First-principles data

| formula | space group | case | method | remark | result | observed |
|---|---|---|---|---|---|---|
| Bi2S3 | P-1 | Ti substituting for Bi (site 2 of 3), 1 in 12 | PBEsol+SOC | doubtful | net spin moment of the cell 0.450 μB; largest spin moment on one atom 0.366 μB; largest orbital moment on one atom, in size 0.045 μB | - |
| ZnS (zinc monosulfide) | P3m1, trigonal | Ti_Zn center (site 3 of 8), 1 in 24 | HSE06 hybrid DFT | doubtful | calculated widest gap near the Fermi level 1.547 eV | undoped ZnS (sphalerite, F-43m): band gap = 3.6 eV |
| In3Al2N3As2 | Cm, monoclinic | F_i^× center, 30-atom cell, from the pure elements | PET-MAD-S 1.6 (machine-learned potential) | - | formation energy -2.76 eV | - |
| ScCuO2 | - | (11-20) film, about 10 Å thick, with In for the outermost Sc | DFT (PBEsol) | - | electron affinity 3.56 eV | - |
| Mg2ZrRh | F-43m, cubic | V_Mg^× center (next to 4 Mg and 4 Zr), 32-atom cell | AM05 | - | density of states within about 0.4 eV of the Fermi level 0.726 states/eV per atom | - |
| ScSbSe2Te | Cm, monoclinic | sheet, 1 layer | HSE06+D3(BJ) | - | calculated band gap 1.07 eV | - |
| Ir3Fe2Ni2 | Cmcm, orthorhombic | - | DFT (PBEsol) | - | density 15.62 g/cm³; mean distance to the nearest neighbour 2.502 Å; lattice constant a 3.767 Å; lattice constant b 24.15 Å; lattice constant c 3.767 Å; mean distance from Ni to its 12 nearest neighbours 2.566 Å | - |
| CsSrBr3 (cesium strontium bromide) | R3c, rhombohedral | - | PBEsol+D3(BJ) | - | calculated smallest direct gap 4.600 eV | - |
| Ga5As4Sb (100) surface | I-4, tetragonal | 13.6 Å film | HSE06 hybrid DFT | - | calculated band gap 1.55 eV | - |
| Mg2NiSO3 | Amm2, orthorhombic | - | PBEsol+DMFT | - | largest lasting moment of a d shell in the paramagnet 0.050 μB; largest instantaneous moment of a d shell 1.174 μB | - |
| LaPdSi | P213 | - | HSE06 hybrid DFT | - | density of states within about 0.4 eV of the Fermi level 0.414 states/eV per atom | - |
| Nb2W2Mo3 | C2/m | (100) surface, 14.9 Å film | DFT (PBEsol) | - | surface energy 3.40 J/m2 | - |
| YGe2TaO8 | I-4m2 | - | vdW-DF3-opt2 | - | calculated widest gap near the Fermi level 3.573 eV; calculated gap between filled and empty levels 3.573 eV | - |
| FeZn2 | Cmcm, orthorhombic | - | DFT (PBEsol) | - | density of states within about 0.2 eV of the Fermi level 0.405 states/eV per atom; spin polarisation near the Fermi level -20.20 %; shear modulus (Hill average) 53.29 GPa; Young's modulus (Hill average) 140.3 GPa; largest spin moment on one atom 2.272 μB; Poisson's ratio (Hill average) 0.317 | - |
| AgCuF6 | P312, trigonal | - | N12 | - | calculated gap between filled and empty levels 0.051 eV | - |
| Hf2CuGe (001) surface | P21/m, monoclinic | 14.0 Å film | HSEsol | doubtful: it includes the strain energy of another functional's geometry | surface energy 2.48 J/m2 | - |